Simulation summary

| compound | symmetry | theory | remark | result | observed |
|---|---|---|---|---|---|
| ZnReO3 | No. 148 | PBEsol | - | Voigt–Reuss–Hill shear modulus 63.76 GPa; E_Hill 173.7 GPa; c11 317.9 GPa; c12 152.4 GPa; c13 149.2 GPa | - |
| Cd2Hg2S3Te | No. 7 | Stillinger-Weber (force field) | - | Voigt–Reuss–Hill shear modulus 27.12 GPa; E_Hill 70.42 GPa; highest zone-center phonon frequency of the computed cell 360.2 cm^-1; energy relative to the composition-weighted average of Hg4S3Te and Cd4S3Te in their Pmn21 forms -0.008 meV atom⁻¹; ν_H 0.298; isotropic aggregate V_P 3.798 km s⁻¹ | - |
| RuTi | No. 166 | PET-OMAD-S (machine-learned potential) | - | Voigt–Reuss–Hill shear modulus 103.1 GPa; E_Hill 265.0 GPa; c11 396.4 GPa; c12 110.9 GPa; c44 82.68 GPa; highest zone-center phonon frequency of the computed cell 268.5 cm^-1 | - |
| TaVCo2Sb2 | No. 115 | MACE-MPA-0 (machine-learned potential) | - | Voigt–Reuss–Hill shear modulus 58.72 GPa; E_Hill 157.2 GPa; c11 246.8 GPa; c12 134.4 GPa; c13 110.3 GPa; c33 260.4 GPa | - |
| ScRhIn5 | P4/mmm | PET-OMAD-S (machine-learned potential) | - | Voigt–Reuss–Hill shear modulus 33.73 GPa; E_Hill 88.69 GPa; c11 129.0 GPa; c12 43.41 GPa; c13 63.93 GPa; c33 117.4 GPa | - |
| Ra4BiP3H4 | No. 160 | PET-MAD-S 1.6 (machine-learned potential) | - | Voigt–Reuss–Hill shear modulus 10.10 GPa; E_Hill 27.12 GPa; c11 41.72 GPa; c12 27.48 GPa; c13 22.54 GPa; c33 33.44 GPa | - |
| Al2BP3 | No. 119 | PET-OMAD-S (machine-learned potential) | - | Voigt–Reuss–Hill shear modulus 54.63 GPa; E_Hill 138.9 GPa; c11 177.1 GPa; c12 41.11 GPa; c13 73.81 GPa; c33 185.1 GPa | - |
| BaPtBiO6 | No. 149 | MACE-MPA-0 (machine-learned potential) | - | Voigt–Reuss–Hill shear modulus 26.91 GPa; E_Hill 71.87 GPa; c11 137.3 GPa; c12 78.71 GPa; c13 41.87 GPa; c33 88.42 GPa | - |
| LaLuSi2O7 | No. 5 | MACE-MPA-0 (machine-learned potential) | - | Voigt–Reuss–Hill shear modulus 52.82 GPa; E_Hill 139.5 GPa; ν_H 0.321; isotropic aggregate V_P 6.122 km s⁻¹; polycrystalline shear wave velocity 3.147 km s⁻¹; Θ_D (elastic) 439.1 K | - |
| Ga2Al4P3Sb3 | P-4m2 | PET-MAD-S 1.6+D3(BJ) (machine-learned potential) | - | Voigt–Reuss–Hill shear modulus 36.09 GPa; E_Hill 91.30 GPa; c11 119.6 GPa; c12 25.93 GPa; c13 47.90 GPa; c33 99.81 GPa | - |
| AuPd2Zn | No. 123 | PET-OMAD-S (machine-learned potential) | - | Voigt–Reuss–Hill shear modulus 54.57 GPa; E_Hill 147.7 GPa; c11 239.8 GPa; c12 103.3 GPa; c13 156.0 GPa; c33 196.1 GPa | - |
| ScRh3B2 | No. 191 | PET-MAD-S 1.6 (machine-learned potential) | - | Voigt–Reuss–Hill shear modulus 97.88 GPa; E_Hill 255.6 GPa; c11 341.8 GPa; c12 166.6 GPa; c13 155.4 GPa; c33 332.4 GPa | - |
| Rb2SeCl4I2 | No. 87 | MACE-MPA-0 (machine-learned potential) | - | Voigt–Reuss–Hill shear modulus 2.82 GPa; E_Hill 7.49 GPa; c11 13.91 GPa; c12 4.36 GPa; c13 5.34 GPa; c33 9.26 GPa | - |
| Hf2TiRh | No. 123 | PET-OMat-S (machine-learned potential) | - | Voigt–Reuss–Hill shear modulus 47.03 GPa; E_Hill 126.1 GPa; c11 182.8 GPa; c12 115.9 GPa; c13 107.1 GPa; c33 163.8 GPa | - |
| Ba3Sc4O9 | No. 148 | PBEsol | - | Voigt–Reuss–Hill shear modulus 66.02 GPa; E_Hill 169.6 GPa; ν_H 0.284; isotropic aggregate V_P 6.362 km s⁻¹; polycrystalline shear wave velocity 3.493 km s⁻¹ | - |
| Ta2NbAsSb2 | No. 38 | PET-OMAD-S (machine-learned potential) | - | Voigt–Reuss–Hill shear modulus 84.24 GPa; E_Hill 212.0 GPa; ν_H 0.259; isotropic aggregate V_P 4.852 km s⁻¹; polycrystalline shear wave velocity 2.769 km s⁻¹; Θ_D (elastic) 340.5 K | - |
| SmYO2Br2 | No. 74 | SevenNet-0 (machine-learned potential) | doubtful: it relaxed to a cell whose proportions differ from the given one's by over 8% | Voigt–Reuss–Hill shear modulus 14.92 GPa; E_Hill 36.84 GPa; highest zone-center phonon frequency of the computed cell 549.5 cm^-1; ν_H 0.234; isotropic aggregate V_P 2.928 km s⁻¹; polycrystalline shear wave velocity 1.724 km s⁻¹ | - |
| Rb2NaLiTe2 | P-4m2 | PBEsol | - | Voigt–Reuss–Hill shear modulus 9.42 GPa; E_Hill 24.17 GPa; c11 33.26 GPa; c12 9.15 GPa; c13 13.73 GPa | - |
| YHgO6I | No. 149 | MACE-MPA-0 (machine-learned potential) | - | Voigt–Reuss–Hill shear modulus 44.13 GPa; E_Hill 118.0 GPa; c11 193.6 GPa; c12 122.9 GPa; c13 78.69 GPa; c33 159.8 GPa | - |
| Na2Ni3Se4 | No. 69 | PBEsol | - | Voigt–Reuss–Hill shear modulus 10.81 GPa; E_Hill 29.09 GPa; highest zone-center phonon frequency of the computed cell 315.5 cm^-1; ν_H 0.345; isotropic aggregate V_P 3.000 km s⁻¹; polycrystalline shear wave velocity 1.458 km s⁻¹ | - |
| wurtzite GaP | P63mc | r2SCAN | - | Voigt–Reuss–Hill shear modulus 58.47 GPa; E_Hill 143.6 GPa; c11 172.3 GPa; c12 54.46 GPa; c13 34.84 GPa; c33 199.8 GPa | GaP (F-43m): shear modulus = 56.5 GPa, Young's modulus = 139 GPa (polycrystal, 298 K) |
| CdSiF6 | No. 225 | AM05 | - | Voigt–Reuss–Hill shear modulus 25.69 GPa; E_Hill 69.56 GPa; c11 174.8 GPa; c12 31.66 GPa; c44 10.75 GPa | - |
| TiRhCu2 | I4/mmm | MACE-MPA-0 (machine-learned potential) | - | Voigt–Reuss–Hill shear modulus 69.97 GPa; E_Hill 186.9 GPa; c11 248.1 GPa; c12 200.0 GPa; c13 138.8 GPa; c33 256.6 GPa | - |
| MoW3O8 | Pm-3m | HISS | - | Voigt–Reuss–Hill shear modulus 205.7 GPa; E_Hill 513.3 GPa; highest zone-center phonon frequency of the computed cell 752.3 cm^-1; maximum site-projected spin moment 1.512 μB; ν_H 0.247; isotropic aggregate V_P 7.487 km s⁻¹ | - |
| SrAl2SiSn | No. 156 | PET-OMAD-S (machine-learned potential) | - | Voigt–Reuss–Hill shear modulus 15.00 GPa; E_Hill 40.72 GPa; c11 80.47 GPa; c12 36.06 GPa; c13 32.38 GPa; c33 66.76 GPa | - |
| Ag2ZnSiSe4 | No. 7 | PBEsol | - | Voigt–Reuss–Hill shear modulus 18.49 GPa; E_Hill 50.30 GPa; highest zone-center phonon frequency of the computed cell 404.2 cm^-1; ν_H 0.360; isotropic aggregate V_P 3.916 km s⁻¹; polycrystalline shear wave velocity 1.830 km s⁻¹ | - |
| KAg2PO3S | Cm | SevenNet-l3i5 (machine-learned potential) | - | Voigt–Reuss–Hill shear modulus 12.49 GPa; E_Hill 33.56 GPa; ν_H 0.343; isotropic aggregate V_P 3.433 km s⁻¹; polycrystalline shear wave velocity 1.677 km s⁻¹; Θ_D (elastic) 217.7 K | - |
| InGaS3 | No. 194 | MACE-MPA-0 (machine-learned potential) | - | Voigt–Reuss–Hill shear modulus 27.68 GPa; E_Hill 74.34 GPa; c11 112.0 GPa; c12 77.89 GPa; c13 45.94 GPa; c33 146.7 GPa | - |
| Co4AlSi3 | No. 229 | PET-OMat-S (machine-learned potential) | - | Voigt–Reuss–Hill shear modulus 62.58 GPa; E_Hill 169.1 GPa; highest zone-center phonon frequency of the computed cell 381.7 cm^-1; energy relative to the composition-weighted average of CoSi and CoAl in their Pm-3m forms -28.16 meV atom⁻¹; ν_H 0.351; isotropic aggregate V_P 6.442 km s⁻¹ | - |
| SrZrP2O8 | C2/m | PBEsol | - | Voigt–Reuss–Hill shear modulus 39.77 GPa; E_Hill 98.68 GPa; ν_H 0.240; isotropic aggregate V_P 5.638 km s⁻¹; polycrystalline shear wave velocity 3.296 km s⁻¹ | - |
| HfZrBr8 | No. 3 | rVV10 | - | Voigt–Reuss–Hill shear modulus 7.76 GPa; E_Hill 19.89 GPa; highest zone-center phonon frequency of the computed cell 270.1 cm^-1; energy relative to the composition-weighted average of ZrBr4 and HfBr4 in their P2/c forms -0.083 meV atom⁻¹; ν_H 0.281 | - |
| Mg3HgO4 | P-6m2 | SevenNet-0 (machine-learned potential) | - | Voigt–Reuss–Hill shear modulus 30.34 GPa; E_Hill 83.73 GPa; c11 157.8 GPa; c12 127.2 GPa; c13 83.73 GPa; c33 150.4 GPa | - |